Task: estimate the PBEsol result for diffusion of the pair of substitutional Si and a vacancy on Al sites along the coincidence interface of Al-terminated θ-CuAl2(001) with O-terminated α-quartz SiO2(0001) (3:5 lattice match, 15° rotation, strains of 3.5% and -0.4% in SiO2) (remark: the same calculation in r2SCAN missed its lab check; an idealized interface).
Answer: energy of the defect at the boundary minus that of the same defect in bulk CuAl2 -1.52 eV

Q: What does RPBE give for an ordered alloy with Si on 1 of 8 Ga sites in GaAs (F-43m) (neutral Ga7SiAs8 cell of symmetry F-43m, in shear on (111) along [11-2], other stresses relaxed)?
A: The true stress in shear at 21% strain is 3.43 GPa, the true stress in shear at 24.5% strain is 3.82 GPa, the true stress in shear at 28% strain is 4.13 GPa, the true stress in shear at 31.5% strain is 4.35 GPa, the true stress in shear at 35% strain is 4.50 GPa and the true stress in shear at 38.5% strain is 4.55 GPa.

Q: What does PBEsol give for Ni randomly substituted for Cu in cubic Cu (#225) (5.8 defects per 100 lattice sites)?
A: The ρ is 9.36 g/cc and the volumetric strain with respect to the ideal crystal with an equal number of sites (error bar of at least 0.5 percentage points) is -0.3 %.

Task: estimate the r2SCAN+rVV10 result for the etch step (*O)SiF3 + Cl2(g) → *OCl + SiClF3(g) (Cl2 breaking the last Si-O back bond; once the site has reacted with 1 HF) on amorphous SiO2 with 4.1 OH per nm² (at the Si that starts bonded to F at 1.56, F at 1.57, F at 1.58 and O at 1.59 Å, whose 1.59 Å bond breaks, 1.45 nm² cell) (remark: not checked against measurements; one patch of a glass that a learned potential made; one site of one small amorphous model; the surface is metastable, as it has a lower form).
Answer: E_ads of the reactant (negative if bound) -0.42 eV, overall reaction energy (isolated reactants to isolated products) 1.47 eV, energy of the adsorbed products relative to the separated reactants 1.04 eV and E_des of the gaseous product 0.43 eV

Task: estimate the HSE06 result for extra O atom at an interstitial site near the amorphous HfO2/amorphous Al2O3 interface (layer: amorphous HfO2, distance from interface 1: 1.8 Å, bonded atoms: 2 Al + 1 O (charge +2), 4 Al (charge -2)) (remark: one site in one model; a metastable level; the defect moves or rebonds away from this site; not converged with the cell's size; its depth differs with its charge; this method missed its lab check).
Answer: (0/-1) charge transition level above the VBM of amorphous HfO2 2.29 eV, energy from the 0/-1 transition level up to the amorphous HfO2 CBM 3.26 eV, (0/-1) charge transition level above the VBM of amorphous Al2O3 2.43 eV and energy from the 0/-1 transition level up to the amorphous Al2O3 CBM 3.01 eV

Q: What does harmonic transition-state theory on optB88-vdW//rev-vdW-DF2 give for the reaction TiCpCl3* → Ti(cyclo[CCHCHCHCH])Cl3* + H* on Al-terminated γ-TiAl(110) precovered with 7.3 CH3 per nm² (1.37 nm² cell) (remark: the same calculation in rev-vdW-DF2 missed its lab check on clean surfaces' barriers; the surface itself rearranges; the layer rearranges into a lower form than its reference; the barrier may be too high, as the path starts above the reactants' lowest state; counts from the reactant's rearranged layer; the top may be too high, as its layer is in a higher form than the reactant's; a lower path, on which other bonds change too, may exist; may be too fast, as any rise to the separated fragments isn't counted)?
A: The log10(k_1/s⁻¹), forward step, T = 200 °C is -16.4, the log10(k_1/s⁻¹), forward step, T = 300 °C is -11.5 and the log10(k_1/s⁻¹), forward step, T = 400 °C is -8.0.

Q: What does r2SCAN molecular dynamics give for the recoil ejection of HfS from the surface of reconstructed m-HfO2(001) (initially bare) with 11.4 O→S substitutions per nm² (E_kick = 19.54 eV away from the surface along its normal, on HfS as a whole incl. bridging ligands, single run, 2 Hf-O, 4 Hf-S and 2 S-Hf anchoring bonds, Hf 1.36 Å below the topmost atom, 1.06 nm² cell, 0 K)?
A: The potential energy change at 106.32 fs is 9.94 eV, the potential energy change at 127.17 fs is 10.93 eV, the potential energy change at 151.03 fs is 11.54 eV, the potential energy change at 178.03 fs is 12.36 eV, the potential energy change at 211.03 fs is 13.57 eV and the potential energy change at 253.03 fs is 13.43 eV.

Task: estimate the optB88-vdW//rev-vdW-DF2 result for CH3CH2CH3(ads) → CH3CHCH3(ads) + H(ads) on the W(110) surface (remark: not checked against measurements).
Answer: Δ_rE for separately adsorbed species -0.31 eV

Q: What does r2SCAN+rVV10 on rev-vdW-DF2 geometries give for an ordered monolayer of the alkyne C12H5F17 (Ge-H* + R-C≡CH → Ge-CH=CHR*, R = 1H,1H,2H,2H-perfluorodecyl) on Ge(111), with one H on each top Ge atom (2.41 molecules per nm², 1 per cell) (remark: this kind of calculation missed its lab check; such changes were mostly too negative)?
A: The WF shift vs. uncoated substrate (flat-band vacuum-level step) is 0.64 eV.

Q: What does transition-state theory with Eckart tunneling on ωB97M-V//ωB97X-D3(BJ) give for the gas-phase ligand exchange ReF6 + Al(C2H5)3 → Re(C2H5)F5 + Al(C2H5)2F (remark: not checked against measurements; strong spin-orbit coupling is left out)?
A: The log10 of the bimolecular rate constant in cm³/(molecule·s) at 100 °C (high-pressure limit) is -18.2, the log10 of the bimolecular rate constant in cm³/(molecule·s) at 200 °C (high-pressure limit) is -17.7, the log10 of the bimolecular rate constant in cm³/(molecule·s) at 300 °C (high-pressure limit) is -17.3 and the log10 of the bimolecular rate constant in cm³/(molecule·s) at 400 °C (high-pressure limit) is -17.0.

Q: What does RPBE//rev-vdW-DF2 give for RhCl3 on the Al/Rh-terminated (110) surface of RhAl at an initial CH3 coverage of 7.9 nm⁻² (lateral cell area: 1.01 nm²) (remark: the same calculation in rev-vdW-DF2 missed its lab check on clean surfaces; an adsorbed state may be short-lived)?
A: The E_ad (negative = bound) is 0.69 eV.

Task: estimate the HSE06 ΔSCF on r2SCAN geometries result for a Ga atom (with a share of the trapped electrons; neighbours O at 1.91, 1.95 and 2.02 Å; nearest metal In at 2.67 Å; 4.46 Å from the defect) at interstitial H (charge -1; as a hydroxyl; nearest metals Ga at 2.3 Å, Ga at 2.5 Å, In at 2.5 Å, In at 3.2 Å and In at 3.2 Å) in amorphous InGaO_x (In/Ga = 1/1) (remark: not checked against measurements; a learned potential made the glass; metals trap two of the electrons, and in HSE06 such forms are almost never as stable as charge +1; includes a lasting rearrangement of the glass; without the cell's charged background, about 0.2 eV higher per unit of positive charge).
Answer: gallium 2p core-level binding energy minus its mean value in the film without defects -0.52 eV

Q: What does r2SCAN give for N on O's site in rutile GeO2 (P42/mnm) (charge -1, C2v symmetry, local vibrational mode: the only one)?
A: The proportion of the vibrational mode's kinetic energy localised on the nitrogen of the defect is 0.84, the fractional contribution to the mode kinetic energy from an O atom in the neighbourhood of the defect is 0.08, the fractional contribution to the mode kinetic energy from a Ge neighbour 1.82 Å away from the N of the defect is 0.02 and the tilt of the defect N atom's oscillation direction away from the c-axis is 90 degrees.

Task: estimate the DD-PBE0 result for F on O's site in amorphous In-Ga-Zn oxide (In:Ga:Zn = 1:1:4) (at an O site originally bonded to Ga at 1.84 Å, Ga at 1.88 Å, Zn at 2.02 Å, Zn at 2.25 Å) (remark: a learned potential made the glass; not checked against measurements; one site in one model; includes a lasting rearrangement of the glass).
Answer: Fermi level, counted upwards from the conduction band minimum, at which the ion takes two electrons and parts into a neutral O vacancy and a distant ion (charge +1) 0.26 eV

Task: estimate the ωB97X-D3(BJ) result for the transition state of the gas-phase oxidative addition Pt(CH3)2(CO)2 + GeH4 → PtH(GeH3)(CH3)2(CO)2 (singlet path).
Answer: imaginary frequency magnitude 226 cm^-1 and Hirshfeld partial charge summed over the first reactant's atoms 0.04 e

Q: What does r2SCAN-D4//ωB97X-D3(BJ) give for gaseous CoCp(CO)(N2) (name: carbonyl(cyclopentadienyl)(dinitrogen)cobalt) (remark: not checked against measurements; the double hybrid and the other functionals disagree; a ground state's spin is unsure; this method's vertical and adiabatic electronic energies are in an impossible order, so at least one is poor)?
A: The VEA is 0.33 eV.

Task: estimate the harmonic transition-state theory on r2SCAN+rVV10//rev-vdW-DF2 result for SiHCH3(ads) → SiCH3(ads) + H(ads) on tetragonal MoSi2(110) (Mo/Si termination) (remark: the same calculation in rev-vdW-DF2 missed its lab check on barriers; no saddle was found on the path).
Answer: log10(k_1/s⁻¹), forward step, T = 200 °C 12.5, log10(k_1/s⁻¹), forward step, T = 300 °C 12.9, log10(k_1/s⁻¹), forward step, T = 400 °C 13.1 and 300 °C reverse rate constant per site at unit coverages, log10(k/s⁻¹) 13.1

Task: estimate the binary-encounter-Bethe (BEB) theory on G0W0 levels//ωB97X-D3(BJ) result for gaseous GaH3(PH3) (name: trihydrido(phosphine)gallium) (remark: not checked against measurements).
Answer: electron energy at the ionization cross section maximum 65 eV

Q: What does r2SCAN give for interstitial H in amorphous In-Ga-Mg oxide (In:Ga:Mg = 1:1:1) (charge -1, as a hydroxyl whose O is bonded to Ga at 2.01 Å, In at 2.18 Å, with the next O 2.44 Å from H) (remark: a learned potential made the glass; this method's wavenumbers just missed their lab check)?
A: The ω(O-H), harmonic stretch is 3819 cm^-1, the d_O-H is 0.961 Å and the Bader charge of the hydrogen atom is 0.55 e.

Task: estimate the binary-encounter-Bethe (BEB) theory on G0W0 levels//ωB97X-D3(BJ) result for gaseous Al(allyl) (name: (allyl)aluminium) (remark: this method missed its lab check).
Answer: peak electron-impact total ionization cross section (TICS) 12.2 Å²

Q: What does HSE06 give for N on O's site near the interface of amorphous SiO2 on amorphous InGaZnO4 (2.5 Å into the amorphous InGaZnO4 from interface 1, at a site bonded to 1 Ga + 1 In + 1 Zn) (remark: one site in one model; this method missed its lab check)?
A: The isotropic HFCC (14N) of the atom with the largest spin population, charge state +3 is 19.8 MHz.

Task: estimate the HSE06 result for the carbon-fluorine pair (C_{O}–F_{O}) in ordered Hf0.5Zr0.5O2 (#7) (polar orthorhombic phase, Hf and Zr in alternate (001) planes, charge 0, spin 1/2, on the O site with 1 Hf and 2 Zr at a mean 2.11 Å and the O site with 2 Hf and 2 Zr at a mean 2.19 Å, about C1 symmetry, nucleus: O with 2 Zr at 2.00 to 2.19 Å and 1 Hf at 2.16 Å, 2.81 Å from the atom with the most spin) (remark: this charge is never the stable one).
Answer: isotropic hyperfine parameter a for ¹⁷O -8.14 MHz, electron–nuclear dipolar coupling constant T for ¹⁷O (A∥ = A_iso + 2T) -3.01 MHz, ¹⁷O quadrupolar coupling constant C_Q 1.57 MHz, η_Q 0.51, spin density integrated over the atom's Voronoi cell 0.018 electrons and l = 0 projected spin population in the atom's PAW sphere 0.001 electrons

Task: estimate the r2SCAN ΔSCF on r2SCAN+rVV10 geometries result for a C atom (in C2H3O2; bonded to 3 H and C) of reacted acetic acid (split into C2H3O2 (on Al) and H (on O)) on clean α-Al2O3(1-102) slab (areal coverage of 0.82 per square nanometer) (remark: other products may be lower).
Answer: C 1s binding energy (referenced to the vacuum level of the adsorbate-free surface, calibrated to one measured line) 290.85 eV

Task: estimate the HSE06 result for the boron-boron pair (B_{C}–B_{C}) in 3C-SiC (#216) (3C polytype, charge -1, spin 1/2, about C2v symmetry, nucleus: B with 4 Si at 1.92 to 1.97 Å, part of the defect and with the most spin, mean of 2 alike) (remark: in a test radical the isotropic part was over 25% off the all-electron value).
Answer: isotropic ¹¹B hyperfine coupling constant 22.6 MHz and ¹¹B anisotropic hyperfine constant b (A∥ = a + 2b) 17.2 MHz